| Crystal | Space group | System | Functional | Remark | Result |
|---|---|---|---|---|---|
| PbCdSn2Te4 | C2/m | (010) surface, 11.1 Å thin film | HISS | - | ionization potential (IP) 4.77 eV |
| Ba2SrSTeSe | Pm | - | rev-vdW-DF2 | doubtful: it includes the strain energy of another functional's geometry | enthalpy of mixing ΔH_mix from the P2/m end members Ba3STeSe and Sr3STeSe 8.173 meV atom⁻¹ |
| MgPtGa3 | I4mm | Li substituting for Mg, 11.1% Li | PBEsol | - | electronic DOS in a window of about ±0.4 eV centered on the Fermi energy 0.337 states/eV per atom |
| covellite copper monosulfide | P6_3/mmc | neutral vacancy on the copper sublattice (V_Cu) (4-fold site), supercell of 36 atoms | TM | - | electronic DOS in a window of about ±0.4 eV centered on the Fermi energy 0.385 states/eV per atom |
| NiTi | P31m | - | PBEsol | - | electronic DOS in a window of about ±0.4 eV centered on the Fermi energy 1.171 states/eV per atom; maximum local spin moment 0.001 μB |
| IrSbTe | P2_13 | - | PBEsol | - | calculated E_g 0.56 eV |
| Co3Pt2Al | P4/mmm | (101) surface, 10.4 Å thin film | r2SCAN+rVV10 | - | magnetic moment 1.00 μ_B/atom |
| chalcopyrite magnesium silicon arsenide | I-42d | germanium dopant on a silicon site (Ge_Si), 1/16 substitution | LDA | doubtful: it includes the strain energy of another functional's geometry | substitution energy 0.19 eV |